Simulation summary

Crystal  Space group  Method  Remark  Energy of mixing ΔE_mix (reference states: PbSnP2 and PbGeP2, both in space group P3m1) [meV/atom]
Pb3SnGe2P6  P31m  PBE+D3  doubtful: it includes the strain energy of another functional's geometry  -3.820